Q: What does transition-state theory on rev-vdW-DF2//r²SCAN+rVV10 (no better than guessing on published processes) give for the initial uptake of tricarbonyl(trimethylenemethane)ruthenium after the inhibitor 3-hexyne (100 Pa; a full layer wherever it stays) on clean Ru(0001) vs. β-Si3N4(0001) (6.0 OH/nm², 6.0 NH/nm²) (precursor pressure at the surface 10 Pa) (remark: this method missed its lab check on sticking probabilities; first steps on ideal surfaces, not a film's selectivity; the limits are for a further step that takes 1 s or no time; the slab has a lower form; this approach missed its lab check on selectivity; uptake on Ru(0001) is rough; uptake on hydroxylated Si3N4 may be too low)?
A: The lower-bound log₁₀ uptake-rate ratio, Ru(0001)/hydroxylated Si3N4, at 250 °C is -8.4, the lower-bound log₁₀ uptake-rate ratio, Ru(0001)/hydroxylated Si3N4, at 350 °C is -7.1, the upper bound on log10 of the Ru(0001):hydroxylated Si3N4 uptake-rate ratio at 250 °C is -5.9 and the upper bound on log10 of the Ru(0001):hydroxylated Si3N4 uptake-rate ratio at 350 °C is -4.1.